Task: estimate the MACE-MPA-0 (machine-learned potential) result for Ta2B (R3m) (remark: doubtful: it relaxed to a cell whose proportions differ from the given one's by over 8%).
Answer: elastic stiffness constant C11 185.0 GPa, elastic stiffness constant C12 383.5 GPa, elastic stiffness constant C13 170.6 GPa, elastic stiffness constant C33 308.1 GPa and elastic stiffness constant C44 -110.0 GPa